## MgTi4Mn2 (I4/mmm), (001) surface
r2SCAN results
surface energy: 1.26 J/m2

## trigonal Sc3Ru4Zn5(01-14) (P-3m1)
r2SCAN results
surface energy: 1.54 J/m2

## tetragonal CsRb2TlAt4(111) (P4/mmm)
r2SCAN+rVV10 results
surface energy: 0.20 J/m2

## GdIBr (P63mc), (10-10) surface
r2SCAN+rVV10 results
surface energy: 0.54 J/m2